Simulation summary

r2SCAN meta-GGA predicts that In3S4 in R-3m has a D_calc of 4.88 g/cm³, an energy relative to the most stable decomposition products of 57 meV atom⁻¹, a cohesive energy of the solid of 3.41 eV/atom and a density of states at the Fermi level of 0.14 per eV per atom. HSE06 hybrid DFT predicts that Mn5GeO12 in Cmmm has a D_calc of 5.45 g/cm³ and an energy relative to the most stable decomposition products of 2 meV atom⁻¹. r2SCAN meta-GGA gives hexagonal tungsten bronze-type aluminium fluoride a D_calc of 2.86 g/cm³, an energy relative to the most stable decomposition products of 8 meV atom⁻¹ and a cohesive energy of the solid of 5.42 eV/atom. As measured, AlF3 (R-3c) has a density of 3.07 g/cm³ (288 to 298 K) and a cohesive energy of 2067.5 kJ/mol (298.15 K, enthalpy of atomisation at 298 K). r2SCAN+U predicts that MoZn3O6 in R3 has a D_calc of 5.98 g/cm³ and an energy relative to the most stable decomposition products of 67 meV atom⁻¹. r2SCAN meta-GGA predicts that Ti2AuGdO6 in Pmc21 has a D_calc of 7.88 g/cm³, an energy relative to the most stable decomposition products of 155 meV atom⁻¹ and a cohesive energy of the solid of 6.22 eV/atom. r2SCAN+rVV10 gives CdAuCs6 in Amm2 a D_calc of 2.99 g/cm³, an energy relative to the most stable decomposition products of 28 meV atom⁻¹, a cohesive energy of the solid of 1.30 eV/atom and a density of states at the Fermi level of 0.73 per eV per atom. r2SCAN+rVV10 gives InSn3As in P-42m a D_calc of 5.63 g/cm³, an energy relative to the most stable decomposition products of 38 meV atom⁻¹, a cohesive energy of the solid of 3.30 eV/atom and a density of states at the Fermi level of 0.04 per eV per atom. r2SCAN meta-GGA gives In3O in P-3m1 a D_calc of 7.05 g/cm³, a cohesive energy of the solid of 3.25 eV/atom and a density of states at the Fermi level of 0.31 per eV per atom. r2SCAN meta-GGA gives Zr6ZnCl12 in R-3 a D_calc of 3.67 g/cm³, an energy relative to the most stable decomposition products of 96 meV atom⁻¹ and a cohesive energy of the solid of 4.46 eV/atom. r2SCAN meta-GGA predicts that Ga4GeAs3 in I-42m has a D_calc of 5.22 g/cm³, an energy relative to the most stable decomposition products of 66 meV atom⁻¹, a cohesive energy of the solid of 3.25 eV/atom and a density of states at the Fermi level of 0.34 per eV per atom. r2SCAN+U predicts that MoHfO4 in C2/m has a D_calc of 7.72 g/cm³ and an energy relative to the most stable decomposition products of 56 meV atom⁻¹. r2SCAN meta-GGA predicts that Re3Mo4W5C12 in P4/mmm has a D_calc of 11.46 g/cm³, an energy relative to the most stable decomposition products of 797 meV atom⁻¹, a cohesive energy of the solid of 6.69 eV/atom and a density of states at the Fermi level of 0.49 per eV per atom. r2SCAN meta-GGA predicts that CoMnSi4 in Cmce has a D_calc of 5.06 g/cm³ and an energy relative to the most stable decomposition products of 21 meV atom⁻¹. r2SCAN meta-GGA gives Ac4AsS3 in R-3m a D_calc of 7.56 g/cm³, an energy relative to the most stable decomposition products of 5 meV atom⁻¹, a cohesive energy of the solid of 5.41 eV/atom and a density of states at the Fermi level of 0.41 per eV per atom. r2SCAN meta-GGA gives Pb4TiGe3O12 in R-3m a D_calc of 9.26 g/cm³ and a cohesive energy of the solid of 4.83 eV/atom. r2SCAN meta-GGA predicts that Ca2MoRe2O12 in C2/c has a D_calc of 5.06 g/cm³, an energy relative to the most stable decomposition products of 25 meV atom⁻¹ and a cohesive energy of the solid of 5.82 eV/atom. r2SCAN meta-GGA predicts that ZnSb2O6 in P-31m has a D_calc of 6.42 g/cm³, an energy relative to the most stable decomposition products of 79 meV atom⁻¹ and a cohesive energy of the solid of 4.15 eV/atom. When ZnSb2O6 (ordonezite, P42/mnm) is measured, the density is 6.64 g/cm³. r2SCAN meta-GGA predicts that Co16Zr3Lu5 in P3m1 has a D_calc of 10.03 g/cm³, an energy relative to the most stable decomposition products of 20 meV atom⁻¹, a cohesive energy of the solid of 4.97 eV/atom and a density of states at the Fermi level of 0.78 per eV per atom. r2SCAN meta-GGA gives Re2TaTi in Fm-3m a D_calc of 16.00 g/cm³, an energy relative to the most stable decomposition products of -8 meV atom⁻¹, a cohesive energy of the solid of 7.44 eV/atom and a density of states at the Fermi level of 0.49 per eV per atom. DFT (PBEsol) predicts that scandium monocarbide in R-3c has a D_calc of 3.77 g/cm³ and a density of states at the Fermi level of 0.60 per eV per atom. Experiment gives ScC (Fm-3m) a density of 3.59 g/cm³. r2SCAN meta-GGA predicts that Pd2CoFe in P4/mmm has a D_calc of 10.13 g/cm³, an energy relative to the most stable decomposition products of 121 meV atom⁻¹, a cohesive energy of the solid of 4.41 eV/atom and a density of states at the Fermi level of 0.72 per eV per atom. r2SCAN+rVV10 predicts that BaAg2SnTe4 in I222 has a D_calc of 6.08 g/cm³, an energy relative to the most stable decomposition products of 35 meV atom⁻¹, a cohesive energy of the solid of 3.39 eV/atom and a density of states at the Fermi level of 0.03 per eV per atom. r2SCAN meta-GGA gives Sn2ZrO6 in Pmn21 a D_calc of 6.34 g/cm³, an energy relative to the most stable decomposition products of 24 meV atom⁻¹ and a cohesive energy of the solid of 5.72 eV/atom. rev-vdW-DF2 gives SrTl2Te2 in R-3m a D_calc of 6.80 g/cm³ and an energy relative to the most stable decomposition products of 26 meV atom⁻¹. r2SCAN meta-GGA predicts that Al3CuNi in Cmcm has a D_calc of 4.80 g/cm³, an energy relative to the most stable decomposition products of 12 meV atom⁻¹, a cohesive energy of the solid of 4.31 eV/atom and a density of states at the Fermi level of 0.22 per eV per atom. r2SCAN+rVV10 predicts that Be8Mg2Se9S in P-4m2 has a D_calc of 3.91 g/cm³ and a cohesive energy of the solid of 4.14 eV/atom. r2SCAN+U predicts that Fe3Ge2O8 in C2/m has a D_calc of 4.82 g/cm³ and an energy relative to the most stable decomposition products of 64 meV atom⁻¹. r2SCAN meta-GGA predicts that Al2Ge2O7 in P-1 has a D_calc of 5.18 g/cm³, an energy relative to the most stable decomposition products of 33 meV atom⁻¹ and a cohesive energy of the solid of 5.64 eV/atom. r2SCAN+U predicts that MoCs3O4 in Pnma has a D_calc of 4.71 g/cm³ and an energy relative to the most stable decomposition products of 37 meV atom⁻¹. r2SCAN meta-GGA gives Ni4CuBe8 in R-3m a D_calc of 5.44 g/cm³, an energy relative to the most stable decomposition products of 40 meV atom⁻¹, a cohesive energy of the solid of 4.37 eV/atom and a density of states at the Fermi level of 0.39 per eV per atom. r2SCAN meta-GGA gives NbTi3N4 in I4/mmm a D_calc of 6.18 g/cm³, an energy relative to the most stable decomposition products of 55 meV atom⁻¹, a cohesive energy of the solid of 6.68 eV/atom and a density of states at the Fermi level of 0.44 per eV per atom. r2SCAN+U gives V2WO8 in P21/c a D_calc of 4.37 g/cm³ and an energy relative to the most stable decomposition products of 26 meV atom⁻¹.